DFT results

According to r2SCAN meta-GGA, La2Rh4Ga3 in #64 has a plasma energy in r2SCAN of 2.70 eV, a resistivity at 300 K of a square wire 8 nm wide in r2SCAN of 75.5 μΩ cm, a phonon-limited resistivity at 77 K by Ziman's formula in r2SCAN of 13.06 μΩ cm, a Drude lifetime of the electrons at 300 K in r2SCAN of 10.0 fs, a rise of the phonon-limited resistivity with temperature at 300 K in r2SCAN of 0.348 % per K and a ratio of the highest to the lowest resistivity by direction of 1.59.
At the the bands' velocities (r²SCAN, with PBEsol's spin-orbit correction) level, NaZr3Te6 in #164 shows a plasma energy in r2SCAN of 2.31 eV.